[DFT (PBEsol)] GaAlN2 (space group F-43m) (remark: doubtful: it includes the strain energy of another functional's geometry): energy of formation = -1.20 eV/atom
[PET-OMat-S (machine-learned potential)] NaNi4Sb12 (space group Im-3): energy of formation = -0.16 eV/atom
[DFT (PBEsol)] CsPbI2Br perovskite (space group P4/mmm): energy of formation = -1.24 eV/atom
[DFT-LDA] ferrous sulfide (FeS) (space group P63/mmc) (remark: doubtful: it includes the strain energy of another functional's geometry): energy of formation = -0.52 eV/atom; vs lab value: FeS (phase not stated): formation enthalpy = -101.7 kJ/mol (298 K)